First-principles data

When an O atom (bonded to 1 In and 2 Ga; 3.79 Å from the defect) at interstitial H (charge +1; as a hydroxyl; nearest metals Zn at 2.3 Å, In at 2.5 Å, Zn at 2.8 Å, In at 2.9 Å and Zn at 3.1 Å) in amorphous InGaZnO4 quenched at 270 K/ps is calculated with LAK on r2SCAN geometries (remark: such values missed their lab check; a learned potential made the glass), the ¹⁷O quadrupolar coupling constant C_Q is 3.54 MHz.